Calculated properties

We ran LDA on Rb3AgMg4Sb4 [I4mm] (remark: doubtful: it includes the strain energy of another functional's geometry) and found that its excess enthalpy over a mechanical mixture of P4/nmm RbMgSb and P4/nmm AgMgSb is 57.49 meV per atom. When rubidium silver magnesium antimonide (RbAg3Mg4Sb4) [I4mm] is calculated with HSE06 (remark: doubtful: it includes the strain energy of another functional's geometry), the excess enthalpy over a mechanical mixture of P4/nmm RbMgSb and P4/nmm AgMgSb is 58.97 meV per atom.